Computed values

Crystal; System; Theory; Remark; Result
F on O's site in amorphous In-Ga oxide (In:Ga = 2:1); mean over sites; DFT (r2SCAN); "a learned potential made the glass; not checked against measurements; a lower hop is often missed; one hop doesn't show how mobile it is; the sites that gave a value needn't be typical"; smallest single-hop migration energy barrier for F at charge +1 1.42 eV
an extra Ga atom in amorphous Ta75Si25; relaxed from the largest voids, mean over sites; DFT (r2SCAN); a learned potential made the glass; "net Bader charge on Ga at the saddle point of the lowest-barrier jump -0.66 e; atomic volume of Ga from Bader analysis, saddle point of the easiest hop 15.9 Å^3; magnetic moment on Ga at the transition state for the lowest-energy-barrier hop 0 μB; nearest-neighbour distance of Ga at the saddle point of the lowest-barrier hop 2.42 angstrom"
H at an interstitial site in amorphous In-Ga-Sn oxide (In:Ga:Sn = 4:1:1 at. ratio); 155-atom cell, configuration 1; DD-PBE0 + transition-state theory with r2SCAN prefactors; "a learned potential made the glass; the activation energy is too high, to judge by measurements on In-Ga-Zn oxides"; log10 of the diffusion prefactor in cm²/s (charge +1, 100 to 400 °C) -1.7
an extra O atom in amorphous Ti42Si8N50; mean over cells, without zero-point energy; PBEsol on rescaled r2SCAN geometries; "not checked against measurements; the glass itself settled at a site, which makes this unsure; a saddle's energy may be too low, if the glass itself settled; a most stable site has a host atom moved to another place, and a lower one may have been missed; for H in metallic glasses such barriers are mostly above the measured ones; a learned potential made the glass"; diffusion activation energy 2.79 eV
Y_1 on Cu(111); -; transition-state theory on r2SCAN+rVV10; "this method missed its lab check on barriers; only a scale, as the barrier is under 3 kT"; "hopping rate per path in the easiest direction at 25 °C 7.3e+11 s⁻¹; hopping rate per path in the easiest direction at 100 °C 8.3e+11 s⁻¹; hopping rate per path in the easiest direction at 250 °C 9.7e+11 s⁻¹; hopping rate per path in the easiest direction at 400 °C 1.1e+12 s⁻¹"
cubic zinc-blende GaN with 16.7% of the cations substituted by Ca and 8.33% by Nb; fully relaxed, single Ga36Ca8Nb4N48 SQS; DFT (r2SCAN); not checked against measurements; a-axis length 4.651 angstrom
SiH3SiHSiH3 adsorbate on tetragonal MoSi2(112) (Si termination) precovered with N(CH3)2 at 4.0 nm⁻²; A = 1.24 nm²; RPBE//rev-vdW-DF2; the same calculation in rev-vdW-DF2 missed its lab check on clean surfaces; "reaction energy of formation from gaseous SiH4 and gaseous H2 1.82 eV; adsorption energy difference from the bare surface (positive if weaker) 2.10 eV"
N at the Rh(111)/TiN(001) coincidence interface; preferred interstitial site, one solute in every 1.00 nm², 16:11 surface cells coincident, 4.3° twist, TiN lattice strained by 2.4% and -0.8%; DFT (r2SCAN); "not checked against measurements; an idealized interface, with no sites tried inside the TiN"; ΔE_seg from a bulk Rh interstitial site (negative = attractive) -1.18 eV
In adatom on free-standing single-layer 1H-MoS2 under 6% biaxial tensile strain, with one S vacancy in the top face and one in the bottom face as close as possible; -; rev-vdW-DF2 on r2SCAN+rVV10 geometries; the same calculation in r2SCAN+rVV10 missed its lab check; "binding energy at the most stable site, relative to the free atom (positive = bound) 2.64 eV; lowest-energy-site energy with respect to an adatom on the pristine monolayer -0.54 eV"
α-cristobalite SiO2(101) with 4.9 single silanols per nm²; "Al atom (in a molecule with no bond to the surface; bonded to 3 H and N) of intact adsorbed AlH3(NMe3), coverage 0.61 per nm²"; PBEsol ΔSCF on r2SCAN+rVV10 geometries; not checked against measurements; core-level Al 2p3/2 binding-energy shift (relative to Al bonded to 3 H and N in gaseous AlH3(NMe3)) 0.81 eV
cubic zinc-blende GaN with 12.5% of the cations substituted by Ca and 12.5% by Ge; fully relaxed, single Ga36Ca6Ge6N48 SQS; DFT (LDA); not checked against measurements; a-axis length 4.535 angstrom
Hf(NH2)F*-to-Hf(HF)(NH)* step over the Hf/N-terminated HfN(100) facet; -; harmonic transition-state theory on rev-vdW-DF2; "this method missed its lab check on barriers; the path's real top is probably higher; probably too high; only an estimate, as no saddle converged; a reactant or product has no intact minimum"; "lg(k_fwd/s⁻¹) at 200 °C -14.8; lg(k_fwd/s⁻¹) at 300 °C -9.6; lg(k_fwd/s⁻¹) at 400 °C -5.9"
amorphous In-Ga-Zn-O (In:Ga:Zn = 1:4:1); "O atom (neighbours Ga at 1.84 Å (which has 4 O), Ga at 1.87 Å (4 O), Ga at 1.88 Å (4 O); 2.55 Å from the defect) at an O vacancy (charge 0; the missing O was bonded to 3 Ga; nearest metals Ga at 1.4 Å, Ga at 1.7 Å, Ga at 2.4 Å, Ga at 3.5 Å and In at 3.6 Å), 1 eV broadening, energies calibrated against the measured ZnO peak"; r2SCAN with half a core hole; "such values missed their lab check; a learned potential made the glass"; "X-ray absorption onset E_onset at the O K edge (0.25 Mb criterion) 533.36 eV; O K-edge XAS intensity-weighted average energy (IWAE, 528–548 eV) 539.27 eV; O K-edge absorption peak energy (single peak) 538.8 eV"
amorphous In-Ga oxide (In:Ga = 3:1); "O atom (bonded to 4 In; 2.98 Å from the defect) at interstitial H (charge -1; as a hydroxyl; nearest metals In at 2.6 Å, In at 2.6 Å, In at 2.7 Å, In at 2.7 Å and In at 3.1 Å)"; DFT (r2SCAN); "such values missed their lab check; a learned potential made the glass; metals trap two of the electrons, and in HSE06 such forms are almost never as stable as charge +1; includes a lasting rearrangement of the glass"; "C_Q (e²qQ/h) of ¹⁷O 1.91 MHz; asymmetry parameter of the nuclear quadrupole interaction 0.59"
regular Si-Si bond with added NH near the interface of Si4O5N2 on Si(001); in the amorphous Si4O5N2, 0.1 Å away from interface 2; hybrid DFT (HSE06); "one site in one model; this method missed its lab check"; isotropic hyperfine coupling constant A_iso of the 29Si nucleus with the most spin density, charge state +1 -282.2 MHz
Zn_Hf defect near the interface between amorphous HfO2 and the amorphous InGaZnO4 beneath it; a-HfO2, 2.6 Å from interface 2, 6-fold O-coordinated site, EF = VBM of a-InGaZnO4, μ referenced to hcp Zn and hcp Hf; hybrid DFT (HSE06); "one site in one model; a hybrid's energy for a metal is a doubtful reference; not checked against measurements"; "defect formation energy in charge state -1 10.97 eV; defect formation energy in charge state -2 12.41 eV"
amorphous Si3N4 with 4.3 NH2 and 4.3 NH per nm²; "etch step (*N)Si(OH)3 + H2O(g) + H2O(g) → *NH + H2O(g) + Si(OH)4(g) (H2O breaking the last Si-N back bond, with a second H2O as the proton's relay; once the site has reacted with 2 H2O), at the Si that starts bonded to O at 1.62, O at 1.64, O at 1.64 and N at 1.75 Å, whose 1.75 Å bond breaks, 1.16 nm² cell"; r2SCAN+rVV10; "one patch of a glass that a learned potential made; one site of one small amorphous model; the surface is metastable, as it has a lower form"; "HOMO level of the slab before the etch step (E_vac = 0) -5.31 eV; lowest unoccupied orbital energy of the initial slab on the absolute vacuum scale -1.26 eV"
amorphous In-Ga-Zn-O (In:Ga:Zn = 2:1:3); "O atom (bonded to 2 In, 1 Ga and 1 Zn; 2.88 Å from the defect) at an O vacancy holding one H (charge -1; as H on metal; the missing O was bonded to 2 In and 2 Zn; nearest metals Zn at 1.8 Å, Zn at 1.9 Å, In at 2.4 Å, In at 3.1 Å and Zn at 3.5 Å)"; LAK on r2SCAN geometries; "such values missed their lab check; a learned potential made the glass; the structure isn't a minimum in HSE06; it may ionize in a larger cell; metals trap two of the electrons, and in HSE06 such forms are almost never as stable as charge +1"; C_Q (e²qQ/h) of ¹⁷O 2.12 MHz
an O vacancy near the interface of amorphous Al2O3 on amorphous SiO2; 1.7 Å into the amorphous SiO2 from interface 1; HISS; "one site in one model; a metastable level in HSE06; the same calculation in HSE06 missed its lab check"; "Et − Ev (+2/+1), a-Al2O3 3.68 eV; Et − Ev (+1/0), a-Al2O3 3.07 eV"
gas-phase conversion of WOCl4 to WO(CH3CH2O)Cl3 via protonolysis by CH3CH2OH with release of HCl; -; ωB97X-D3(BJ); -; "d(W–O) of the new bond in the first product 1.83 angstrom; Mayer bond order of the first product's new tungsten–oxygen bond 1.21; q_W (Hirshfeld, product 1) 0.72 e; new H–Cl bond length in the second product 1.28 angstrom; Mayer bond order of the new H-Cl bond in the second product 0.99"
YAG (Al5O12Y3); interstitial Pd (Pd_i), Δμi = 0 for all elements, relative to the elemental phases; hybrid DFT (HSE06); "a lower state may be missing; a hybrid suits this metal reservoir poorly; not checked against measurements"; ΔEf(q = 0) with the Fermi energy at the VBM 5.86 eV
V_Ge near the GeO2/Ge(001) interface; 8.4 Å into Ge from interface 2, 4-fold Ge-coordinated site; DFT (r2SCAN); "one site in one model; shallow levels aren't counted"; charge state of lowest formation energy over the whole Ge band gap -2 e
amorphous InZnO_x (In/Zn = 5/1); "In atom (bonded to 5 O; 3.63 Å from the defect) at interstitial H (charge -1; as a hydroxyl; nearest metals In at 2.6 Å, In at 3.0 Å, In at 3.0 Å, In at 3.3 Å and In at 3.3 Å)"; DFT (r2SCAN); "not checked against measurements; a learned potential made the glass; the structure isn't a minimum in HSE06; it may ionize in a larger cell; metals trap two of the electrons, and in HSE06 such forms are almost never as stable as charge +1; includes a lasting rearrangement of the glass; without the cell's charged background, about 0.2 eV higher per unit of positive charge; with the core hole its sign may differ"; "initial-state chemical shift of the In 1s binding energy from its mean in the defect-free film -0.16 eV; initial-state contribution to the In 1s binding energy shift, referenced to the same atom with no defect present 0.17 eV"
zinc blende Zn0.67Mg0.33O with Li on 8.33% of the cation sites and compensating vacancies on 4.17% of the O sites; stress-free, one quasi-random Zn28Mg16Li4O46 cell; HSE06 on r2SCAN+rVV10 geometries; this method missed its lab check; calculated band gap (counting any defect levels) 3.03 eV